- Ba2YNbO6 (Fm-3m), -4.5% uniaxial strain along [111]: PBEsol min. optical phonon freq. at Γ (imag. as negative) -120.6 cm^-1
- CaPd2P2 (I4/mmm), +3% biaxial strain in the (001) plane: PET-OMat-S (machine-learned potential) min. optical phonon freq. at Γ (imag. as negative) 62.24 cm^-1
- Li3Co2ZnO6 (C2/m): SevenNet-0 (machine-learned potential) min. optical phonon freq. at Γ (imag. as negative) 22.30 cm^-1
- MoS2, isolated sheet, +0.8% biaxial strain in its plane: GFN1-xTB (tight binding) min. optical phonon freq. at Γ (imag. as negative) 238.5 cm^-1
- MoSeS (P-3m1), +3.6% biaxial strain in the (0001) plane, other dimensions held: PBE+D3(BJ) min. optical phonon freq. at Γ (imag. as negative) 27.02 cm^-1
- SnMoS4 (P-6m2), +4.5% uniaxial strain along [0001]: LDA min. optical phonon freq. at Γ (imag. as negative) -26.80 cm^-1
- CaCo2PAs (I4mm): MACE-MPA-0 (machine-learned potential) (remark: doubtful: it relaxed to a cell whose proportions differ from the given one's by over 8%) min. optical phonon freq. at Γ (imag. as negative) 136.4 cm^-1
- MgPbAl4O8 (F-43m): PBEsol min. optical phonon freq. at Γ (imag. as negative) 144.5 cm^-1, ⟨ε∞⟩ 4.053, direction-averaged n(0) 2.013, double refraction (ne − no) 0.000
- HfSiC2 (Cm): SevenNet-0 (machine-learned potential) min. optical phonon freq. at Γ (imag. as negative) 40.61 cm^-1
- forsterite (Mg2SiO4): PBEsol min. optical phonon freq. at Γ (imag. as negative) 98.87 cm^-1, ⟨ε∞⟩ 2.870, direction-averaged n(0) 1.694; vs measured: refractive index = 1.65 (orthorhombic, at 589 nm)
- InGaSb2 (P3m1), +1% biaxial strain in the (0001) plane: PBEsol min. optical phonon freq. at Γ (imag. as negative) 31.94 cm^-1
- w-BN (P63mc), +1.6% biaxial strain in the (11-20) plane, other dimensions held: PBEsol min. optical phonon freq. at Γ (imag. as negative) 464.3 cm^-1, ⟨ε∞⟩ 4.683, direction-averaged n(0) 2.164; vs measured: unstrained BN (cubic): electronic permittivity = 4.5 (polycrystal, 298 K, hot-pressed compact of crystallites, infrared reflectivity oscillator analysis); unstrained BN (phase not stated): refractive index = 2.117 (at 589 nm, 4-coordinate polymorph)
- alpha-SnO (P4/nmm), +1% biaxial strain in the (001) plane: r²SCAN+rVV10 min. optical phonon freq. at Γ (imag. as negative) 114.0 cm^-1
- TaCu (P-6m2): PET-OMat-S (machine-learned potential) min. optical phonon freq. at Γ (imag. as negative) 111.0 cm^-1
- rock-salt BaS (Fm-3m), +1.5% biaxial strain in the (001) plane, other dimensions held: PBEsol min. optical phonon freq. at Γ (imag. as negative) 129.2 cm^-1, ⟨ε∞⟩ 4.979; vs measured: unstrained BaS (rock-salt, Fm-3m): electronic permittivity = 4.64
- Sb2GaP2As (Imm2): PBEsol min. optical phonon freq. at Γ (imag. as negative) 48.12 cm^-1
- Mg3SSeTe (P3m1): PET-OMat-S+D3(BJ) (machine-learned potential) min. optical phonon freq. at Γ (imag. as negative) 23.10 cm^-1
- V4NbC5 (I4/mmm): PET-OMat-S (machine-learned potential) min. optical phonon freq. at Γ (imag. as negative) 139.3 cm^-1
- Sr6N2BiAs (Fm-3m), on the lattice of Sr6N2BiSb: PBE min. optical phonon freq. at Γ (imag. as negative) -30.23 cm^-1
- YSc2AlN4 (R3m): PET-MAD-S 1.6+D3(BJ) (machine-learned potential) min. optical phonon freq. at Γ (imag. as negative) 130.8 cm^-1
- HfTa3C4 (Pm-3m), +2% biaxial strain in the (111) plane: SevenNet-0 (machine-learned potential) min. optical phonon freq. at Γ (imag. as negative) 37.10 cm^-1
- half-Heusler MgNiBi, at 1 GPa: LDA min. optical phonon freq. at Γ (imag. as negative) 166.6 cm^-1
- AgLiCl2 (R-3m): PBE+D3 min. optical phonon freq. at Γ (imag. as negative) 72.16 cm^-1
- Cd2AsCl (R3m), +0.8% biaxial strain in the (0001) plane: PBEsol min. optical phonon freq. at Γ (imag. as negative) 27.31 cm^-1
- Zr2PtNi (P4/mmm): PBEsol min. optical phonon freq. at Γ (imag. as negative) 75.33 cm^-1
- cubic PbTiO3 (Pm-3m): LDA min. optical phonon freq. at Γ (imag. as negative) -139.4 cm^-1, ⟨ε∞⟩ 8.579; vs measured: PbTiO3 (P4mm): electronic permittivity = 7 (300 K)
- TaSiC2 (P3m1): PET-MAD-S 1.6 (machine-learned potential) min. optical phonon freq. at Γ (imag. as negative) 87.30 cm^-1
- ordered AlSe0.75S0.25 (P3m1): PBE+D3(BJ) min. optical phonon freq. at Γ (imag. as negative) 21.93 cm^-1, ⟨ε∞⟩ 6.545, direction-averaged n(0) 2.558, double refraction (ne − no) -0.324
- HfN (P63/mmc), -1% biaxial strain in the (0001) plane: PET-MAD-S 1.6 (machine-learned potential) min. optical phonon freq. at Γ (imag. as negative) 135.9 cm^-1
- CdHgZnTe3 (Cm): MACE-MPA-0+D3(BJ) (machine-learned potential) min. optical phonon freq. at Γ (imag. as negative) 27.21 cm^-1
- GeSb2Se2Te2 (I-4m2): PET-OMAD-S (machine-learned potential) min. optical phonon freq. at Γ (imag. as negative) -97.95 cm^-1
- Nb3VC2N2 (R3m): PET-OMAD-S (machine-learned potential) min. optical phonon freq. at Γ (imag. as negative) 102.4 cm^-1